First-principles data

Calculations on the point defect P_{N} in Ti4AlCN2 (P6_3/mmc) (x_P = 25%) with PBEsol yield a density of states within about 0.4 eV of the Fermi level of 0.434 states/eV per atom.

With HSE06, we obtain for Zr8Ir3Rh3Co2 (Cm) a density of states within about 0.4 eV of the Fermi level of 0.454 states/eV per atom.